Calculated properties

Q: What does DFT (r2SCAN) give for Al5Ga3As8 [Pmm2]?
A: The formation energy is -0.6 eV per atom.